Simulation summary

With harmonic transition-state theory on optB88-vdW//rev-vdW-DF2, we obtain for SiCl2* → SiCl* + Cl* on Rh(111) precovered with 7.9 CO/nm² (1.01 nm² cell) (remark: the same calculation in rev-vdW-DF2 missed its lab check on clean surfaces' barriers) a log10 of the forward rate constant in s⁻¹ (200 °C) of 7.7, a log10 of the forward rate constant in s⁻¹ (300 °C) of 8.6, a log10 of the forward rate constant in s⁻¹ (400 °C) of 9.2 and a log10 of the backward rate constant in s⁻¹ (300 °C, per site at unit coverages) of 8.2.
With harmonic transition-state theory on rev-vdW-DF2, we obtain for the reaction cyclo[C(CHCH)CHCHCHCH]* → cyclo[C(CHC)CHCHCHCH]* + H* on Ru(10-11) (remark: this method missed its lab check on barriers) a log10 of the forward rate constant in s⁻¹ (200 °C) of 10.0, a log10 of the forward rate constant in s⁻¹ (300 °C) of 10.6, a log10 of the forward rate constant in s⁻¹ (400 °C) of 11.0 and a log10 of the backward rate constant in s⁻¹ (300 °C, per site at unit coverages) of 6.0.
Calculations on the loss of one N(CH3)2 ligand from Al(N(CH3)2)2(acac)* to form Al(N(CH3)2)(acac)* and N(CH3)2* on the Al/Ni termination of NiAl(110) (acac: acetylacetonate) with harmonic transition-state theory on rev-vdW-DF2 (remark: this method missed its lab check on barriers) yield a log10 of the forward rate constant in s⁻¹ (200 °C) of 10.1, a log10 of the forward rate constant in s⁻¹ (300 °C) of 10.6, a log10 of the forward rate constant in s⁻¹ (400 °C) of 11.0, a log10 of the backward rate constant in s⁻¹ (300 °C, per site at unit coverages) of 8.9 and a log10 of the reaction probability per collision from the gas (300 °C) of 0.0.
Calculations on the reaction Mo((CH3)3CN)(N(CH3)2)2* → Mo(N(CH3)2)2* + (CH3)3CN* on Mo(110) with harmonic transition-state theory on RPBE//rev-vdW-DF2 (remark: the saddle has no imaginary mode on a rigid slab) yield a log10 of the forward rate constant in s⁻¹ (200 °C) of 1.7, a log10 of the forward rate constant in s⁻¹ (300 °C) of 3.6, a log10 of the forward rate constant in s⁻¹ (400 °C) of 5.0 and a log10 of the backward rate constant in s⁻¹ (300 °C, per site at unit coverages) of -6.7.
Calculations on the reaction TiCpCl* → TiCl* + (Cp)* on Si-terminated C54-TiSi2(111) precovered with 8.8 Si per nm² (1.36 nm² cell) with harmonic transition-state theory on RPBE//rev-vdW-DF2 (remark: the saddle is mainly another motion than the bond's breaking) yield a log10 of the forward rate constant in s⁻¹ (200 °C) of 1.1, a log10 of the forward rate constant in s⁻¹ (300 °C) of 3.3, a log10 of the forward rate constant in s⁻¹ (400 °C) of 4.8 and a log10 of the backward rate constant in s⁻¹ (300 °C, per site at unit coverages) of 12.5.
Calculations on Ir(C2H5)(CO)3* → Ir(CO)3* + C2H5* on Al/Ir-terminated IrAl(110) with harmonic transition-state theory on optB88-vdW//rev-vdW-DF2 (remark: the same calculation in rev-vdW-DF2 missed its lab check on barriers) yield a log10 of the forward rate constant in s⁻¹ (200 °C) of 0.1, a log10 of the forward rate constant in s⁻¹ (300 °C) of 2.2, a log10 of the forward rate constant in s⁻¹ (400 °C) of 3.7 and a log10 of the backward rate constant in s⁻¹ (300 °C, per site at unit coverages) of 0.5.
Calculations on the reaction Al(CH3CH(CH2)CH3)(N(CH3)2)* → Al(N(CH3)2)* + CH3CH(CH2)CH3* on Al-terminated γ-TiAl(110) with harmonic transition-state theory on optB88-vdW//rev-vdW-DF2 (remark: the same calculation in rev-vdW-DF2 missed its lab check on barriers) yield a log10 of the forward rate constant in s⁻¹ (200 °C) of 3.9, a log10 of the forward rate constant in s⁻¹ (300 °C) of 5.4, a log10 of the forward rate constant in s⁻¹ (400 °C) of 6.5 and a log10 of the backward rate constant in s⁻¹ (300 °C, per site at unit coverages) of 12.7.
Calculations on the reaction Mo(CH3NCH2)(N(CH3)2)* → Mo(N(CH3)2)* + CH3NCH2* on Mo/N-terminated β-Mo2N(001) with harmonic transition-state theory on RPBE//rev-vdW-DF2 (remark: the saddle has no imaginary mode on a rigid slab) yield a log10 of the forward rate constant in s⁻¹ (200 °C) of -1.3, a log10 of the forward rate constant in s⁻¹ (300 °C) of 1.2, a log10 of the forward rate constant in s⁻¹ (400 °C) of 3.1 and a log10 of the backward rate constant in s⁻¹ (300 °C, per site at unit coverages) of 7.2.
With harmonic transition-state theory on rev-vdW-DF2, we obtain for the reaction CHC(O)CHO* → CHC(O)CO* + H* on Cu(111) (remark: this method missed its lab check on barriers) a log10 of the forward rate constant in s⁻¹ (200 °C) of 3.9, a log10 of the forward rate constant in s⁻¹ (300 °C) of 5.5, a log10 of the forward rate constant in s⁻¹ (400 °C) of 6.7 and a log10 of the backward rate constant in s⁻¹ (300 °C, per site at unit coverages) of 9.3.
Calculations on the reaction Co(CH3N(CH3)CH2CHN(CH3)CH3)* → Co* + CH3N(CH3)CH2CHN(CH3)CH3* on Co(0001) with harmonic transition-state theory on RPBE//rev-vdW-DF2 yield a log10 of the forward rate constant in s⁻¹ (200 °C) of 3.6, a log10 of the forward rate constant in s⁻¹ (300 °C) of 5.2, a log10 of the forward rate constant in s⁻¹ (400 °C) of 6.4 and a log10 of the backward rate constant in s⁻¹ (300 °C, per site at unit coverages) of 8.3.
With harmonic transition-state theory on rev-vdW-DF2, we obtain for the bond scission of adsorbed Ni(CH2CHCH2)(CH2CHCH) that gives Ni(CH2CHCH2)* and CH2CHCH* on the Si-terminated (111) surface of NiSi2 (remark: this method missed its lab check on barriers) a log10 of the forward rate constant in s⁻¹ (200 °C) of 10.9, a log10 of the forward rate constant in s⁻¹ (300 °C) of 11.3, a log10 of the forward rate constant in s⁻¹ (400 °C) of 11.6 and a log10 of the backward rate constant in s⁻¹ (300 °C, per site at unit coverages) of 6.7.
With harmonic transition-state theory on r2SCAN+rVV10//rev-vdW-DF2, we obtain for the elementary step SiCl3CH3* → SiCl2CH3* + Cl* on the Si-terminated (011) surface of MnP-type RhSi (axes b < a < c) (remark: the same calculation in rev-vdW-DF2 missed its lab check on barriers) a log10 of the forward rate constant in s⁻¹ (200 °C) of 0.0, a log10 of the forward rate constant in s⁻¹ (300 °C) of 2.2, a log10 of the forward rate constant in s⁻¹ (400 °C) of 3.7, a log10 of the backward rate constant in s⁻¹ (300 °C, per site at unit coverages) of -7.8 and a log10 of the reaction probability per collision from the gas (300 °C) of -9.6.